| compound | space group | case | functional | largest on-site spin moment [μ_B] |
|---|---|---|---|---|
| NiGaF5 | Immm | on the lattice of ZnGaF5 | r2SCANh | 1.831 |